| compound | space group | system | functional | remark | result |
|---|---|---|---|---|---|
| Y- and Mo-codoped o-ZrO$_{2}$ (Pca2₁), Y at 6.25% and Mo at 3.12% of the cation sublattice | - | stress-free, single Zr$_{29}$Y$_{2}$MoO$_{64}$ special quasirandom structure, lowest-barrier path found without constraints for polarization reversal in 32 formula units | LDA | not checked against measurements | switching barrier E$_{b}$ 21.7 meV per formula unit |
| HfO$_{2}$($\bar{1}$11) (monoclinic, hydroxylated, terminal OH 2.3/nm², bridging OH 2.3/nm²) | - | band of the Hf-O stretch of OH bonded to Hf (one mode per cell) at the reacting site before the step O-H* + Si(nPr)Cl3 → O-Si(nPr)Cl2* + HCl, cell area 1.3 nm² | rev-vdW-DF2 | such values missed their lab check in r2SCAN+rVV10; less sure, as it couples to atoms that were held | harmonic wavenumber 517 cm^-1 |
| θ-alumina | C2/m | N–vacancy complex (NO–VAl), charge -3, spin 1/2, on the Al site with 4 O at a mean 1.77 Å and the O site with 3 Al at a mean 1.83 Å, about Cs symmetry, nucleus: Al with 6 O at 1.84 to 1.97 Å, part of the defect, 3.87 Å from the atom with the most spin | DD-PBE0 on HSE06 geometries | - | quadrupole coupling constant C$_{Q}$(²⁷Al) 5.15 MHz; N↑ − N↓ in the atom's Voronoi cell 0.000 electrons |
| amorphous indium-zinc oxide (1:5 In:Zn) | - | Zn atom (neighbours O at 1.87, 1.94, 1.95 and 2.41 Å; nearest metal Zn at 2.58 Å; 2.34 Å from the defect) at an O vacancy (charge +2; the missing O was bonded to 1 In and 3 Zn; nearest metals Zn at 2.2 Å, In at 2.3 Å, Zn at 2.3 Å, Zn at 2.5 Å and Zn at 3.3 Å) | LAK ΔSCF on r2SCAN geometries | not checked against measurements; a learned potential made the glass; without the cell's charged background, about 0.2 eV higher per unit of positive charge | Zn 2p core-level shift (CLS) from the mean Zn binding energy in the pristine film 0.54 eV |
| α-cristobalite SiO$_{2}$(101) slab with single (Q3) silanols at a coverage of 4.9 nm⁻² | - | O atom (in C4H10GaO3; bonded to O and C) of the adsorbed product of the step O-GaEt2* + O3 → O-GaEt(OOOEt)* (earlier: GaEt3 binds at O-H and loses Et as C2H6), adsorbate coverage of 0.61 per nm² | r2SCAN+rVV10 | the product may have lower forms | bond distance R(O–O) 1.43 Å; O–C bond length 1.43 Å; height relative to the topmost heavy atom of the surface before adsorption 1.9 Å |
| ZB indium phosphide | - | Mn dopant on an In site (MnIn), net charge -1, spin state S = 5/2, defect symmetry ~Td | DD-PBE0 on HSE06 geometries | - | total spin-up minus spin-down population of the In atoms 0.19 electrons; total spin-up minus spin-down population of the Mn atoms 4.56 electrons; total spin-up minus spin-down population of the P atoms 0.25 electrons |
| bixbyite indium oxide | Ia$\bar{3}$ | N dopant on an O site (NO), net magnetization 2 μB (q = +3), 1 μB (q = +2) | DD-r2SCAN | from an extrapolated curve; such barriers missed their lab check, and real ones can be far lower | classical electron capture barrier at charge +3 from the configuration coordinate diagram 0.01 eV |
| Cr adatom on Nb(110) | - | - | r2SCAN+rVV10 | - | distance to the closest Nb atom at the transition state for the easiest surface hop 2.66 Å; adatom z coordinate at the saddle point of the easiest hop, with the clean surface's topmost atom at z = 0 2.14 Å; net atomic charge from Bader analysis at the saddle of the easiest hop 0.03 e; absolute Hirshfeld spin moment of the adatom at the saddle point of the easiest hop 4.29 μB |
| MoF$_{3}$ on Si-precovered (17.7 nm⁻²), Si-terminated Mo$_{3}$Si(110) | - | surface cell area 1.35 nm² | r2SCAN+rVV10//rev-vdW-DF2 | the same calculation in rev-vdW-DF2 missed its lab check on clean surfaces; an adsorbed state may be short-lived; the search may have missed a lower arrangement of the layer | energy of adsorption (negative = exothermic) -3.02 eV; adsorption energy relative to that on the clean surface (positive = destabilized) 0.62 eV |
| monoclinic gallium oxide | - | C–vacancy complex (CO–VO), O sites: CN = 4 to Ga, d$_{avg}$ = 2.01 Å, and CN = 3 to Ga, d$_{avg}$ = 1.87 Å, M = 1 μB (q = +3), 0 μB (q = +2) | HISS | one charge is never the lowest (negative U); the pair isn't bound at some charges; this method missed its lab check | ε(+3/+2) − E$_{v}$ 1.78 eV; E$_{c}$ − ε(+3/+2) 3.61 eV |
| titanium carbide | Fm$\bar{3}$m | Hf dopant on a Ti site (HfTi) | PBEsol on r2SCAN geometries | not checked against measurements | dissolution energy of Hf with elemental bulk Hf and Ti as reference states 0.32 eV |
| the reaction Ti(N(CH3)2)3(Cp)* + H* → Ti(N(CH3)2)3* + CpH* on Si/Ti-terminated C54-TiSi2(131) (axes a < b < c) | - | - | harmonic transition-state theory on RPBE//rev-vdW-DF2 | an adsorbate's ring lies on the surface, and has nearly left its metal; only an estimate, as no saddle converged | common logarithm of the rate constant of the forward reaction in s⁻¹ per site, at 200 °C and unit coverages 8.0; common logarithm of the rate constant of the forward reaction in s⁻¹ per site, at 300 °C and unit coverages 8.7; common logarithm of the rate constant of the forward reaction in s⁻¹ per site, at 400 °C and unit coverages 9.2 |
| IrO(CH$_{2}$CHCHCH$_{2}$)(ads) → IrO(ads) + CH$_{2}$CHCHCH$_{2}$(ads) on Ir(100) | - | - | rev-vdW-DF2 | this method puts whole depositions too far uphill | energy change of the surface reaction, each species adsorbed on its own -1.10 eV |
| ferroelectric LiNbO3 | R3c | Fe on Li's site, with the pure elements as reservoirs | r2SCAN with HSE06 band edges | not checked against measurements | midgap formation energy 0.56 eV; stable charge state q at midgap E$_{F}$ 2 e |
| diamond (carbon) | - | Mg–H complex ($\mathrm{Mg_{C}}$–$\mathrm{H_{i}}$), charge state +1, S = 1, approximately C_3v symmetry | r2SCAN on HSE06 geometries | such values missed their lab check; not corrected for spin contamination | axial ZFS D$_{SS}$ from the spin-spin interaction alone 1905 MHz; unsigned ZFS E value (electron spin dipolar term only) 0.00 MHz |
| aluminum antimonide | F$\bar{4}$3m | under [111] uniaxial tensile stress | RPBE | the same calculation in r2SCAN missed its lab check | theoretical tensile strength, taken at the first true-stress peak 8.84 GPa |
| gaseous Mo(allyl)3 | - | name: tris(allyl)molybdenum | binary-encounter-Bethe (BEB) theory on G0W0 levels//ωB97X-D3(BJ) | not checked against measurements | total electron ionization cross section at 50 eV 31.7 Å²; total electron ionization cross section at 70 eV 32.8 Å²; total electron ionization cross section at 100 eV 31.3 Å²; total electron ionization cross section at 200 eV 24.3 Å²; total electron ionization cross section at 500 eV 14.0 Å²; total electron ionization cross section at 1000 eV 8.46 Å² |
| MgO | Fm-3m | Li migration by the vacancy mechanism, path: the lowest for long-range travel, on Mg's site, paired with a vacancy of Mg, charge -3 | PBEsol | the pair may not be bound; a rival form or path lies close; not checked against measurements | ΔV$_{m}$ (> 0 if the migration barrier rises under compression) 5.7 Å^3; rate of change of the diffusion barrier with equibiaxial tensile strain in the (001) plane, lowest value over orientations -92 meV/%; dE_m/dε for in-plane biaxial strain, (001) plane (ε > 0 in tension, max. over orientations) -70 meV/%; (∂E$_{m}$/∂ε)_min over orientations, uniaxial stress along [110], tension positive -110 meV/%; (∂E$_{m}$/∂ε)_max over orientations, uniaxial stress along [110], tension positive 24 meV/% |
| HZO | Pc | F–W complex (FO–WHf), polar orthorhombic phase, Hf and Zr in alternate (001) planes, charge 0, spin 3/2, on the O site with 2 Hf and 1 Zr at a mean 2.11 Å, about C1 symmetry, nucleus: W with 5 O at 2.04 to 2.16 Å and 1 F at 2.20 Å, part of the defect and with the most spin | DD-PBE0 on HSE06 geometries | transition-metal guests' couplings missed their lab check; the orbital term is left out, and may be large; the isotropic part lacks core polarization | ¹⁸³W anisotropic HFCC (A∥ − A$_{iso}$)/2 3.05 MHz |
| shorted MIM capacitor with a wurtzite Al$_{0.67}$Sc$_{0.33}$N(0001) dielectric and Rh(111) electrodes | - | 8 cation planes thick, ordered alloy with zigzag chains of the rarer cation, fcc Rh strained to fit the film, abrupt single-domain model, polarized from bottom to top, with one N moved from the film's outermost layer into the electrode at the bottom interface, one per 83 Å², neutral cell, planes counted from the interface that the polarization points away from | r2SCAN+rVV10 | not checked against measurements | local density of states at the Fermi energy in cation plane 1 0.032 per eV per cation; local density of states at the Fermi energy in cation plane 2 0.0046 per eV per cation; local density of states at the Fermi energy in cation plane 3 0.00051 per eV per cation; local density of states at the Fermi energy in cation plane 4 0.00011 per eV per cation; local density of states at the Fermi energy in cation plane 5 0.00030 per eV per cation; local density of states at the Fermi energy in cation plane 6 0.0013 per eV per cation |
| gas-phase dissociative electron attachment e⁻ + SbCl2(NEtMe) → SbCl(NEtMe)⁻ + Cl | - | - | CCSD(T)//ωB97X-D3(BJ) | not checked against measurements | thermochemical reaction threshold ΔE(0 K) 1.91 eV |
| polar o-phase of ZrO$_{2}$ (Pca2₁) | - | film orientation (011), biaxial strain 0%, switching mode uniform, path via Pbcm with O through the cation planes | LDA | the same calculation in r2SCAN+rVV10 missed its lab check; real films switch at far lower fields | intrinsic switching field from the maximum slope of the energy path, forward 15.0 MV/cm; theoretical intrinsic coercivity from the steepest slope of the polarization-reversal path, backward 15.0 MV/cm |
| transition state in the aqueous oxidation of the Ge-H bond of Ge(SiH3)3-H (a cluster model of SiGe) by ClO⁻ | - | 3 further explicit waters, etchant at 1 mol/L, one-step oxidation; at this point: Ge-O forms, H-O forms, Ge-H breaks and O-Cl breaks | ωB97M-V/SMD//B3LYP-D4 | - | Wiberg bond order (WBO) of the germanium–hydrogen bond to the leaving group 0.65; IAO net charge q(Ge) of the central atom -0.11 e; IAO charge q(H) of the leaving atom 0.07 e; Ge-O Wiberg bond order (forming bond) 0.12 |
| interstitial F in the subsurface of Al-terminated θ-CuAl$_{2}$(001) | - | 1.4 F atoms/nm², lowest-energy site within 2.15 Å below the surface | RPBE on rescaled rev-vdW-DF2 geometries | the same calculation in rev-vdW-DF2 missed its lab check on pure metals | F absorption energy relative to gas-phase HF − ½ H$_{2}$ (negative = exothermic) 0.17 eV |